We ran OFR2 on an O_N center (site 2 of 7) in Hf₂N₇Ti₃Zr₂ [No. 160] (x_O = 4.76%) and found that its electronic density of states near the Fermi level (within about 0.4 eV) is 0.379 states/eV per atom. We ran HSEsol on the (010) face of Na₂PtS₂ [No. 71] (9.9 Å thick) (remark: doubtful: it includes the strain energy of another functional's geometry) and found that its surface energy σ is 0.56 J/m². When FeGa₂HfIr₂Ni₂ [No. 115] is calculated with PBEsol+DMFT, the largest screened d-shell local moment in the paramagnetic phase is 2.300 μ_B and the largest equal-time local magnetic moment of any d shell is 2.566 μ_B. We ran HSE06 on Ca₂GeS₄ [No. 4] and found that its theoretical max. energy gap near EF is 3.549 eV and its theoretical E_gap (HOMO-LUMO) is 3.549 eV. We ran rev-vdW-DF2 on the (112̄0) face of B₃GaN₃P [No. 156] (7.2 Å thick) (remark: doubtful: it includes the strain energy of another functional's geometry) and found that its surface energy σ is 0.21 J/m². When CdHgZn3Te5 [R3m] is calculated with HSE06, the theoretical minimum direct energy gap is 1.158 eV. When O₇SeTe₂ [No. 31] is calculated with r2SCAN, the theoretical minimum direct energy gap is 3.757 eV. When the (11-20) surface of HfPo [P63/mmc] (9.3 Å film) is calculated with r2SCAN+SOC, the electronic density of states near the Fermi level (within about 0.4 eV) is 0.566 states/eV per atom.